A neutral Sb vacancy (4-fold site) in Sr2Ni4SnSb3 (space group P-4m2) (30-atom cell, from the pure elements) was studied in HSE (remark: doubtful: it includes the strain energy of another functional's geometry), where its energy of formation equals 2.2 eV.

A neutral S vacancy defect (Vac_S) (next to 6 Pb) in MgPb3S2Se2 (space group Pmm2) (32-atom cell, from the pure elements) was studied in GGA-PBEsol, where its energy of formation equals 1.9 eV.

Within MACE-MPA-0 (machine-learned potential), a neutral O vacancy defect (Vac_O) (site 5 of 8) in Sc2GeO5 (space group C2/c) (48-atom cell, from the pure elements) is found to have an energy of formation of 4.5 eV.

Within GGA-PBEsol, a neutral Hf vacancy defect (Vac_Hf) (site 1 of 2) in Hf2Zr2TiN5 (space group I4mm) (50-atom cell, from the pure elements) is found to have an energy of formation of 2.4 eV.

Within GGA-PBEsol, neutral In on the Sb site (In_Sb) in In3SbSe2 (space group I4/mmm) (30-atom cell, from the pure elements) is found to have an energy of formation of 0.4 eV.

Within r²SCAN+SOC, a neutral Mo-on-Hf antisite in HfTiMoCu (space group P4mm) (32-atom cell, from the pure elements) (remark: doubtful: it includes the strain energy of another functional's geometry) is found to have an energy of formation of 0.7 eV.

A neutral K vacancy (site 2 of 2) in RbK2LaI6 (space group R3) (30-atom cell, from the pure elements) was studied in GGA-PBEsol, where its energy of formation equals 4.2 eV.

Within r²SCAN+rVV10, a neutral Y vacancy defect (Vac_Y) in Y2Ni4CuP3 (space group P-4m2) (40-atom cell, from the pure elements) (remark: doubtful: it includes the strain energy of another functional's geometry) is found to have an energy of formation of 4.8 eV.

A neutral Al vacancy defect (Vac_Al) (site 3 of 3) in In2Al5Sb7 (space group I-4m2) (28-atom cell, from the pure elements) was studied in HSE (remark: doubtful: it includes the strain energy of another functional's geometry), where its energy of formation equals 3.2 eV.

Within r²SCAN+D3(BJ), a neutral Nb interstitial in AsNbO4 (space group P-1) (36-atom cell, from the pure elements) is found to have an energy of formation of 0.2 eV.

A neutral In vacancy defect (Vac_In) in ordered BaIn0.5Ga1.5 (space group Fmmm) (24-atom cell, from the pure elements) was studied in r²SCAN, where its energy of formation equals 1.7 eV.

A neutral Mg vacancy in Mg4RhNi (space group I422) (24-atom cell, from the pure elements) was studied in r²SCAN, where its energy of formation equals 2.0 eV.

Within HSE, a neutral Mn vacancy defect (Va_Mn) in VMoMnFeAl (space group R3m) (35-atom cell, from the pure elements) (remark: doubtful: it includes the strain energy of another functional's geometry) is found to have an energy of formation of 0.7 eV.

The neutral Cu interstitial (Cu_i) in ordered Sc0.5In0.5N (space group P1) (24-atom cell, from the pure elements) was studied in GGA-PBEsol (remark: doubtful: it relaxed to a cell whose proportions differ from the given one's by over 8%), where its energy of formation equals 2.9 eV.

Within HSE, a neutral Si vacancy defect (Vac_Si) (site 1 of 5) in ordered Sn0.25Si0.75 (space group P-4m2) (24-atom cell, Sn-rich) (remark: doubtful: it includes the strain energy of another functional's geometry) is found to have an energy of formation of 2.9 eV.

A neutral Sb-on-P antisite (site 1 of 4) in Ga6P4AsSb (space group Pm) (24-atom cell, from the pure elements) was studied in r²SCAN, where its energy of formation equals 1.0 eV.